{"compound": "monoclinic strontium tungsten nitride SrWN3", "space_group": "C2/m, no. 12", "system": "temperature: 300, grain: 20", "method": "Boltzmann equation in r2SCAN", "κl,avg (300 K, phonon BTE, r2SCAN) [W m⁻¹ K⁻¹]": 7.93, "smallest principal value of the lattice thermal conductivity tensor at 300 K from the Boltzmann transport equation with r²SCAN [W m⁻¹ K⁻¹]": 5.16, "r2SCAN Boltzmann-transport lattice thermal conductivity anisotropy (highest/lowest direction) at 300 K": 2.15, "mean relative phonon linewidth at 300 K (BTE, r2SCAN) [%]": 1.78, "r2SCAN BTE coherent share of κ_lat at 300 K [%]": 2.33, "direction-averaged κL (r2SCAN, 300 K, 20 nm grains) [W m⁻¹ K⁻¹]": 3.18}
{"compound": "tetragonal cadmium beryllium telluride CdBe4Te5", "space_group": "I-4, no. 82", "system": "temperature: 300", "method": "Boltzmann equation in r2SCAN", "κl,avg (300 K, phonon BTE, r2SCAN) [W m⁻¹ K⁻¹]": 11.60, "lattice thermal conductivity along the least conductive direction at 300 K (r2SCAN) [W m⁻¹ K⁻¹]": 11.26, "κph anisotropy (most conductive over least conductive direction) at T = 300 K in r2SCAN": 1.04, "mean fractional phonon linewidth ⟨Γ/ω⟩ at T = 300 K from r²SCAN [%]": 0.6, "r2SCAN BTE coherent share of κ_lat at 300 K [%]": 0.72}
{"compound": "CuZn2AlS4", "space_group": "I-4", "system": "temperature: 300", "method": "Boltzmann equation in r2SCAN", "κl,avg (300 K, phonon BTE, r2SCAN) [W m⁻¹ K⁻¹]": 12.10, "lattice thermal conductivity along the least conductive direction at 300 K (r2SCAN) [W m⁻¹ K⁻¹]": 12.08, "κph anisotropy (most conductive over least conductive direction) at T = 300 K in r2SCAN": 1, "mean fractional phonon linewidth ⟨Γ/ω⟩ at T = 300 K from r²SCAN [%]": 2.1, "r2SCAN BTE coherent share of κ_lat at 300 K [%]": 1.00}
{"compound": "triclinic Cu2ZnSnTeSe3", "space_group": "P1, no. 1", "system": "temperature: 300", "method": "Boltzmann equation in r2SCAN", "κl,avg (300 K, phonon BTE, r2SCAN) [W m⁻¹ K⁻¹]": 6.05, "smallest principal value of the lattice thermal conductivity tensor at 300 K from the Boltzmann transport equation with r²SCAN [W m⁻¹ K⁻¹]": 5.75, "r2SCAN Boltzmann-transport lattice thermal conductivity anisotropy (highest/lowest direction) at 300 K": 1.11, "mean fractional phonon linewidth ⟨Γ/ω⟩ at T = 300 K from r²SCAN [%]": 2.4, "r2SCAN BTE coherent share of κ_lat at 300 K [%]": 1.79}
{"compound": "tetragonal ordered Mg0.5Hg0.5Se", "space_group": "I-42d, no. 122", "system": "temperature: 300", "method": "Boltzmann equation in r2SCAN", "κl,avg (300 K, phonon BTE, r2SCAN) [W m⁻¹ K⁻¹]": 0.75, "smallest principal value of the lattice thermal conductivity tensor at 300 K from the Boltzmann transport equation with r²SCAN [W m⁻¹ K⁻¹]": 0.71, "r2SCAN Boltzmann-transport lattice thermal conductivity anisotropy (highest/lowest direction) at 300 K": 1.17, "mean fractional phonon linewidth ⟨Γ/ω⟩ at T = 300 K from r²SCAN [%]": 5.3, "r2SCAN BTE coherent share of κ_lat at 300 K [%]": 14.69}
{"compound": "triclinic hafnium tin oxide Hf3SnO8", "space_group": "P-1, no. 2", "system": "temperature: 300", "method": "Boltzmann equation in r2SCAN", "κl,avg (300 K, phonon BTE, r2SCAN) [W m⁻¹ K⁻¹]": 6.13, "lattice thermal conductivity along the least conductive direction at 300 K (r2SCAN) [W m⁻¹ K⁻¹]": 5.40, "κph anisotropy (most conductive over least conductive direction) at T = 300 K in r2SCAN": 1.24, "mean fractional phonon linewidth ⟨Γ/ω⟩ at T = 300 K from r²SCAN [%]": 2.0, "r2SCAN BTE coherent share of κ_lat at 300 K [%]": 10.00}
{"compound": "Cu3AlSe4", "space_group": "I-42m", "system": "temperature: 300, grain: 1", "method": "Boltzmann equation in r2SCAN", "remark": "without scattering by electrons; metallic, and in good metals electrons carry most of the heat; the lattice part leaves out scattering by electrons, so may be too high", "κl,avg (300 K, phonon BTE, r2SCAN) [W m⁻¹ K⁻¹]": 10.69, "smallest principal value of the lattice thermal conductivity tensor at 300 K from the Boltzmann transport equation with r²SCAN [W m⁻¹ K⁻¹]": 10.64, "r2SCAN Boltzmann-transport lattice thermal conductivity anisotropy (highest/lowest direction) at 300 K": 1.02, "direction-averaged κL (r2SCAN, phonon BTE, 300 K, grain size 1 nm) [W m⁻¹ K⁻¹]": 0.494}
{"compound": "monoclinic Rb2InGe4As7", "space_group": "P2_1/m, no. 11", "system": "temperature: 300", "method": "Boltzmann equation in r2SCAN+rVV10", "κl,avg (300 K, phonon BTE, r2SCAN) [W m⁻¹ K⁻¹]": 1.95, "κ_lat along the lowest-conductivity axis (T = 300 K, r2SCAN+rVV10) [W m⁻¹ K⁻¹]": 0.40, "κ_lat anisotropy (most conductive over least conductive direction) at T = 300 K in r2SCAN with a dispersion correction": 11.16, "mode-averaged phonon linewidth normalized by frequency at 300 K in r2SCAN with van der Waals corrections [%]": 1.1, "r2SCAN BTE coherent share of κ_lat at 300 K [%]": 6.00}
{"compound": "rhombohedral Si2BP", "space_group": "R3m, no. 160", "system": "temperature: 300, grain: 20", "method": "Boltzmann equation in r2SCAN", "remark": "without scattering by electrons", "κl,avg (300 K, phonon BTE, r2SCAN) [W m⁻¹ K⁻¹]": 70.88, "smallest principal value of the lattice thermal conductivity tensor at 300 K from the Boltzmann transport equation with r²SCAN [W m⁻¹ K⁻¹]": 66.32, "r2SCAN Boltzmann-transport lattice thermal conductivity anisotropy (highest/lowest direction) at 300 K": 1.21, "direction-averaged κL (r2SCAN, 300 K, 20 nm grains) [W m⁻¹ K⁻¹]": 13.8}
{"compound": "rhombohedral AlSiP", "space_group": "R3m, no. 160", "method": "Boltzmann equation in r2SCAN", "κl,avg (300 K, phonon BTE, r2SCAN) [W m⁻¹ K⁻¹]": 82.89, "smallest principal value of the lattice thermal conductivity tensor at 300 K from the Boltzmann transport equation with r²SCAN [W m⁻¹ K⁻¹]": 68.78, "r2SCAN Boltzmann-transport lattice thermal conductivity anisotropy (highest/lowest direction) at 300 K": 1.31, "mean relative phonon linewidth at 300 K (BTE, r2SCAN) [%]": 0.30, "r2SCAN BTE coherent share of κ_lat at 300 K [%]": 0.12}
{"compound": "HgZn2Se3", "space_group": "Cc", "system": "temperature: 300", "method": "Boltzmann equation in r2SCAN", "κl,avg (300 K, phonon BTE, r2SCAN) [W m⁻¹ K⁻¹]": 1.61, "smallest principal value of the lattice thermal conductivity tensor at 300 K from the Boltzmann transport equation with r²SCAN [W m⁻¹ K⁻¹]": 1.37, "r2SCAN Boltzmann-transport lattice thermal conductivity anisotropy (highest/lowest direction) at 300 K": 1.32, "mean relative phonon linewidth at 300 K (BTE, r2SCAN) [%]": 3.26, "r2SCAN BTE coherent share of κ_lat at 300 K [%]": 8.68}
{"compound": "zinc-blende ZnS", "space_group": "F-43m", "system": "temperature: 300, grain: 1", "method": "Boltzmann equation in r2SCAN", "κl,avg (300 K, phonon BTE, r2SCAN) [W m⁻¹ K⁻¹]": 36.06, "smallest principal value of the lattice thermal conductivity tensor at 300 K from the Boltzmann transport equation with r²SCAN [W m⁻¹ K⁻¹]": 36.06, "r2SCAN Boltzmann-transport lattice thermal conductivity anisotropy (highest/lowest direction) at 300 K": 1.00, "mean relative phonon linewidth at 300 K (BTE, r2SCAN) [%]": 1.78, "r2SCAN BTE coherent share of κ_lat at 300 K [%]": 1.07, "direction-averaged κL (r2SCAN, phonon BTE, 300 K, grain size 1 nm) [W m⁻¹ K⁻¹]": 0.582, "observed": "thermal conductivity 27 W/(m K) (cubic, single crystal, undoped)"}
{"compound": "NaIn5S8", "space_group": "R-3m", "system": "temperature: 300, grain: 50", "method": "Boltzmann equation in r2SCAN+rVV10", "κl,avg (300 K, phonon BTE, r2SCAN) [W m⁻¹ K⁻¹]": 4.92, "smallest principal value of the lattice thermal conductivity tensor at 300 K from the Boltzmann transport equation with r²SCAN [W m⁻¹ K⁻¹]": 4.90, "r2SCAN Boltzmann-transport lattice thermal conductivity anisotropy (highest/lowest direction) at 300 K": 1.01, "mean relative phonon linewidth at 300 K (BTE, r2SCAN) [%]": 2.59, "r2SCAN BTE coherent share of κ_lat at 300 K [%]": 5.49, "average lattice thermal conductivity at 300 K for a grain size of 50 nm (r2SCAN+rVV10) [W m⁻¹ K⁻¹]": 2.1}
{"compound": "cubic lanthanum yttrium oxide La3YO6", "space_group": "Ia-3, no. 206", "system": "temperature: 300, grain: 20", "method": "Boltzmann equation in r2SCAN", "κl,avg (300 K, phonon BTE, r2SCAN) [W m⁻¹ K⁻¹]": 6.47, "smallest principal value of the lattice thermal conductivity tensor at 300 K from the Boltzmann transport equation with r²SCAN [W m⁻¹ K⁻¹]": 6.47, "r2SCAN Boltzmann-transport lattice thermal conductivity anisotropy (highest/lowest direction) at 300 K": 1.00, "mean relative phonon linewidth at 300 K (BTE, r2SCAN) [%]": 2.12, "r2SCAN BTE coherent share of κ_lat at 300 K [%]": 9.24, "direction-averaged κL (r2SCAN, 300 K, 20 nm grains) [W m⁻¹ K⁻¹]": 2.17}
{"compound": "tetragonal magnesium mercury zinc sulfide MgHgZn2S4", "space_group": "I-4, no. 82", "system": "temperature: 300", "method": "Boltzmann equation in r2SCAN", "κl,avg (300 K, phonon BTE, r2SCAN) [W m⁻¹ K⁻¹]": 3.31, "lattice thermal conductivity along the least conductive direction at 300 K (r2SCAN) [W m⁻¹ K⁻¹]": 2.98, "κph anisotropy (most conductive over least conductive direction) at T = 300 K in r2SCAN": 1.17, "mean fractional phonon linewidth ⟨Γ/ω⟩ at T = 300 K from r²SCAN [%]": 1.9, "r2SCAN BTE coherent share of κ_lat at 300 K [%]": 3.00}
{"compound": "cubic lanthanum scandium oxide La3ScO6", "space_group": "Ia-3, no. 206", "system": "temperature: 300, grain: 20", "method": "Boltzmann equation in r2SCAN", "κl,avg (300 K, phonon BTE, r2SCAN) [W m⁻¹ K⁻¹]": 2.62, "smallest principal value of the lattice thermal conductivity tensor at 300 K from the Boltzmann transport equation with r²SCAN [W m⁻¹ K⁻¹]": 2.62, "r2SCAN Boltzmann-transport lattice thermal conductivity anisotropy (highest/lowest direction) at 300 K": 1.00, "mean relative phonon linewidth at 300 K (BTE, r2SCAN) [%]": 4.75, "r2SCAN BTE coherent share of κ_lat at 300 K [%]": 22.27, "direction-averaged κL (r2SCAN, 300 K, 20 nm grains) [W m⁻¹ K⁻¹]": 1.45}